First-principles data

Q: What does r2SCAN ΔSCF on HSE06 geometries give for a Hf atom (bonded to 6 O at 1.90 to 2.28 Å; 2.0 Å from the defect's centre; 0.4 Å into the amorphous HfO2 from the interface) at an O vacancy (charge +2; 0.5 Å into the amorphous Al2O3 from the interface) in a stack of amorphous HfO2/amorphous Al2O3 heterostructure (remark: atoms' shifts narrowly missed their lab check; one small model of the interface; includes a wider rearrangement of the stack; the frozen core made Hf's shifts 21% too large in test molecules)?
A: The Hf 4f core-electron binding energy shift (ΔCEBE), zeroed at the interior average of the amorphous HfO2 film without the defect is 0.62 eV.

Task: estimate the hybrid DFT (HSE06) result for substitutional P on the Si site in alpha-quartz SiO2 in P3221 (net spin 1 μB at charge 0 and 0 μB at charge -1, in a metastable form at charge 0) (remark: one charge is never the lowest (negative U)).
Answer: trap level Et − Ev (0/-1) 5.32 eV and trap depth Ec − Et (0/-1) 2.50 eV

Q: What does a collision-limit estimate on r2SCAN-D4//PBE0-D3(BJ) give for the gas-phase reaction PCl2I → PCl2 + I (remark: not checked against measurements)?
A: The log10 of the upper limit to the high-pressure-limit rate constant (s⁻¹) at 200 °C is -3.9, the log10 of the upper limit to the high-pressure-limit rate constant (s⁻¹) at 300 °C is -0.4 and the log10 of the upper limit to the high-pressure-limit rate constant (s⁻¹) at 400 °C is 2.1.

Task: estimate the r2SCAN ΔSCF on r2SCAN+rVV10 geometries result for an O atom (in ClMoO2; bonded to Mo, and to 2 Cu of the surface) of reacted MoO2Cl2 (split into ClMoO2 (on Cu) and Cl (on Cu)) on clean Cu(100) (coverage 0.99 per nm²) (remark: its lab check passed, but had no case like this; other products may be lower).
Answer: O 1s core-electron binding energy (CEBE) from EF on a scale anchored to one measured line 530.35 eV

Task: estimate the DFT (r2SCAN) result for interstitial H paired with substitutional Mg on the Ga site in wurtzite GaN in P63mc (charge 0, Cs symmetry, atom: the defect's H, with 1 N as neighbours).
Answer: H···A distance (A = nearest acceptor faced by N–H, here N) 2.26 Å, nitrogen–nitrogen distance from the donor to the closest acceptor that its N–H bond points towards 2.97 Å and N-H···N angle to the nearest acceptor that the N-H bond points toward 126 deg

Task: estimate the harmonic transition-state theory on optB88-vdW//rev-vdW-DF2 result for BO* → B* + O* on the Si-terminated PtSi(011) surface (b < a < c setting) (remark: the same calculation in rev-vdW-DF2 missed its lab check on barriers).
Answer: log₁₀ of the forward rate constant kf (s⁻¹) at 200 °C -12.8, log₁₀ of the forward rate constant kf (s⁻¹) at 300 °C -8.2 and log₁₀ of the forward rate constant kf (s⁻¹) at 400 °C -5.0

Q: What does LAK on r2SCAN geometries give for a Zn atom (bonded to 4 O at 1.92 to 2.01 Å) in amorphous multicomponent oxide with In, Ga and Zn cations in a mole ratio of 2:1:1 (defect-free, quenched sample 3) (remark: such values missed their lab check; a learned potential made the glass)?
A: The zinc-67 quadrupolar coupling C_Q is 27.0 MHz.

Q: What does hybrid DFT (HSE06) give for substitutional Mg on the In site in bixbyite In2O3 (charge 0, spin 1/2, on the In site with 6 O at a mean 2.19 Å, about C2 symmetry, nucleus: O with 1 Mg at 2.09 Å and 3 In at 2.22 to 2.49 Å, with the most spin, mean of 2 alike) (remark: a lower, rearranged state exists)?
A: The isotropic ¹⁷O hyperfine constant A_iso is -56.0 MHz, the ¹⁷O dipolar hyperfine coupling T (A∥ = a_iso + 2T) is -73.2 MHz, the quadrupolar coupling constant χ of oxygen-17 is -7.44 MHz, the EFG asymmetry (Vxx − Vyy)/Vzz is 0.27, the atomic spin population (Voronoi partitioning) is 0.468 electrons and the site-projected net spin of s character (PAW sphere) is 0.011 electrons.